Computed values

Formula  Symmetry  Case  Method  Remark  Result
GeSi₂As  R3̄m, rhombohedral  -  r²SCAN+D4  -  shear modulus 34 GPa; Young's modulus E 81 GPa
ScZrTe₃  R3m, rhombohedral  -  r²SCAN, from the Fermi surface  -  mean plasma energy ħω_p 2.56 eV
CaTiV2O8  P21/m  -  r2SCAN  -  magnetic moment per atom 0.00 μ_B/atom
(101̄2)-oriented ErMg₂SeS₂ surface  P3̄m1, trigonal  -  r2SCAN  -  work function Φ 2.44 eV
Mg₄VO₅  R3̄m, rhombohedral  temperature: 300  Boltzmann equation in PET-OMat, on a structure that the potential relaxed and DFT didn't  without scattering by spins  isotropic average of the lattice thermal conductivity κl at 300 K from MLP-based BTE calculations 20.21 W/m·K; largest principal value of the lattice thermal conductivity tensor at 300 K (machine learning interatomic potential, phonon BTE) 22.59 W/m·K; smallest principal value of the MLIP-based BTE lattice thermal conductivity tensor at 300 K 15.44 W/m·K; κL anisotropy (max/min) at 300 K from the phonon BTE with an ML potential 1.46; average isotopically pure lattice thermal conductivity at 300 K (BTE, machine-learning potential) 21.48 W/m·K; lattice thermal conductivity along the a axis at 300 K from the Boltzmann transport equation with a machine learning interatomic potential 22.59 W/m·K
Sc₅As₃Te₂  R3̄m, rhombohedral  -  r2SCAN  -  crystal density 5.24 g/cm^3; decomposition energy ΔEd (compound minus competing phases) -1 meV/atom; cohesion energy 4.89 eV per atom; D(EF) 0.38 per eV per atom
W2Si3O12  P321  (0001) surface  r2SCAN  -  surface energy 0.69 J m-2
LiAlMo₂N₄  P3̄m1, trigonal  -  r2SCAN  -  calculated Eg^dir 0.56 eV
Ti3Ru3AsP2  P-6  -  r²SCAN+rVV10  -  mean atomic volume 13.9 A^3/atom
(013)-oriented TaNiOs surface  Pnma, orthorhombic  nonmagnetic calculation  r2SCAN  -  surface energy 2.70 J m-2
TiVB₄  P6/mmm, hexagonal  -  r2SCAN  -  E_form -0.94 eV per atom
Sc3BiAs2  P-3m1  spin-orbit: if heavy  Ziman's formula (on r²SCAN's electron-phonon coupling, with PBEsol's spin-orbit correction)  -  relative increase in electron-phonon resistivity with temperature at 300 K in r²SCAN (spin-orbit correction included, if any) 0.372 % per K